First-principles data

Within r2SCAN+rVV10, polar orthorhombic (Pca21) HfO2 with Ba on 3.12% of the cation sites and compensating vacancies on 1.56% of the O sites (stress-free, one quasi-random Hf31BaO63 cell) is found to have a Z*(Ba), mean of 2.86 e, a Z*(Hf), mean of 5.18 e and a Z*(O), mean of -2.60 e. tetragonal (P42/nmc) ZrO2 with Ba on 6.25% of the cation sites and compensating vacancies on 3.12% of the O sites (clamped to the polar phase's (111) plane at +2% biaxial strain, in its own lowest orientation, one quasi-random Zr30Ba2O62 cell) was studied in r2SCAN+rVV10 (remark: the tetragonal cell is distorted, and is tetragonal only on average), where its Z*(Ba), mean equals 2.78 e, its Z*(Zr), mean equals 5.39 e and its Z*(O), mean equals -2.70 e.